DFT results

r2SCAN meta-GGA run on B2Ti (space group P6/mmm, no. 191), Sn_Ti defect, chemical-potential range limited by precipitation of the pure elements or by vacancies forming spontaneously, without other compounds as competing phases (remark: not checked against measurements; may not be converged with the cell's size) finished: heat of solution of bulk tin at the Ti-rich limit = 7.83 eV, heat of solution of bulk tin at the B-rich limit = 4.47 eV
r2SCAN meta-GGA run on Mo3Si (space group Pm-3n, no. 223), Nb_Si defect (remark: not checked against measurements) finished: solution energy of Nb relative to bulk Nb and bulk Si = 2.28 eV
optB86b-vdW on r²SCAN geometries run on NbSi2 (space group P6_222, no. 180), Mn_i defect (remark: not checked against measurements) finished: heat of solution of Mn from bulk manganese = 1.74 eV
r²SCAN on r²SCAN+rVV10 geometries run on glassy GeSe2, one CH4 molecule, most stable site in a single supercell, center 1.9 Å from the nearest unperturbed host atom, shortest guest–host distance d(H–Se) = 2.99 Å (remark: not checked against measurements; a learned potential made the glass; counted from a lower form of the glass) finished: solution energy E_sol (gas-phase reference, negative = bound) = 0.01 eV
PBEsol on r²SCAN geometries run on an extra Mo atom in amorphous Zr2Al2O7, charge +4, Fermi level at mid-gap, mean over cells' lowest sites (remark: not checked against measurements; a learned potential made the glass) finished: insertion energy relative to bulk Mo = 1.03 eV
PBEsol on r²SCAN geometries run on an extra Ni atom in hydrogenated amorphous silicon carbonitride (SiCN:H) with 21% H, charge +3, Fermi level at mid-gap, mean over cells' lowest sites (remark: not checked against measurements; the glass is a bond-switching model; the guest binds to a flaw of the glass in some cells; the glass settled further in some cells; charge or spin leaves the guest in some cells) finished: insertion energy relative to bulk Ni = 3.62 eV, E_sol vs. isolated Ni atom = -1.84 eV
optB86b-vdW on r²SCAN geometries run on MoP (space group P-6m2), Ge on Mo's site, rich limits set by the pure elements or spontaneous vacancies, ignoring other compounds (remark: not checked against measurements) finished: heat of solution of bulk germanium at the Mo-rich limit = 3.86 eV, heat of solution of bulk germanium at the P-rich limit = 2.49 eV
optB86b-vdW on r²SCAN geometries run on TiTaN2 (space group I41/amd), Ag on Ta's site, an ordered alloy (remark: not checked against measurements) finished: solution energy of Ag relative to bulk Ag and bulk Ta = 4.53 eV
RPBE on r²SCAN geometries run on CMo (space group P-6m2, no. 187), Zr_Mo defect (remark: not checked against measurements) finished: solution energy of Zr relative to bulk Zr and bulk Mo = 0.80 eV
r2SCAN meta-GGA run on one additional Ir atom in a low-density amorphous SiO2 network, +1 charge state, Fermi level at the middle of the gap, averaged over supercells using the most stable site in each (remark: not checked against measurements; the glass is a bond-switching model) finished: insertion energy relative to bulk Ir = 5.83 eV, E_sol vs. isolated Ir atom = -1.27 eV
PBEsol on r²SCAN geometries run on interstitial Y in H-free amorphous SiOC at 9% C, q = 0, average of the lowest-energy sites of the cells (remark: not checked against measurements; the glass is a bond-switching model) finished: insertion energy relative to bulk Y = -0.30 eV, E_sol vs. isolated Y atom = -4.91 eV
PBEsol on r²SCAN geometries run on one extra Tl atom in 7% F fluorosilicate glass (SiOF), +1 charge state, Fermi level at the middle of the gap, averaged over supercells using the most stable site in each (remark: not checked against measurements; the glass is a bond-switching model) finished: insertion energy relative to bulk Tl = 0.07 eV, E_sol vs. isolated Tl atom = -2.32 eV
PBEsol on r²SCAN geometries run on silver interstitial in amorphous Ni50Ta50, initial guess: largest voids, structure relaxed, mean across sites (remark: not checked against measurements; a learned potential made the glass) finished: insertion energy relative to bulk Ag = 1.44 eV, saddle-point solution energy of the lowest-barrier hop vs. bulk Ag = 3.35 eV
r²SCAN+rVV10 on rescaled r²SCAN geometries run on CMo2 (space group Pbcn, no. 60), F_i defect, F at its most stable position, relative to F2 gas (remark: not checked against measurements) finished: E_sol (no ZPE) = 0.26 eV, energy of solution corrected for zero-point vibrations using r2SCAN frequencies = 0.28 eV
PBEsol on r²SCAN geometries run on interstitial La solute atom in hydrogenated amorphous silicon carbonitride SiCN:H (21% H), +2 charge state, Fermi level at the middle of the gap, averaged over supercells using the most stable site in each (remark: not checked against measurements; the glass is a bond-switching model; the guest binds to a flaw of the glass in some cells; the glass settled further in some cells; charge or spin leaves the guest in some cells) finished: insertion energy relative to bulk La = -1.92 eV, E_sol vs. isolated La atom = -6.66 eV
r2SCAN meta-GGA run on Ta5N6 (space group P63/mcm), Ag on N's site (remark: not checked against measurements; the ideal crystal is unstable in this method) finished: Ag impurity formation energy, referenced to bulk Ag and N2 = 5.14 eV